Crystal & Symmetry & Method & Result \\
\hline
ZrPtAl intermetallic & No. 189 & DFT (r2SCAN) & plasma energy 3.3 eV; root mean square Fermi speed 0.35 ×10⁶ m/s; states of both spins at Fermi level 0.60 per eV per atom; electron phonon coupling lambda 0.55; transport electron phonon coupling 0.56; phonon energy below which half of the transport coupling lies 13 meV \\
LaIrIn$_5$ intermetallic & No. 123 & PBEsol + SOC & plasma energy 4.4 eV; root mean square Fermi speed 0.71 ×10⁶ m/s; coupling weighted logarithmic mean phonon energy 11 meV; coupling weighted root mean square phonon energy 13 meV; lambda times mean square phonon energy 44 meV²; phonon energy below which half of lambda lies 11 meV \\